Simulation summary

- dangling bond of Si3≡Si• type near the Si(001)/SiO2 interface (model 3), 0.9 Å on the Si side of interface 2, EF − E_VBM(Si) = 0, against free H2 molecules: HISS (remark: one site in one model; not checked against measurements) formation energy relative to the H-passivated site (q = +1) 1.19 eV, formation energy relative to the H-passivated site (q = 0) 1.17 eV, formation energy relative to the H-passivated site (q = -1) 2.44 eV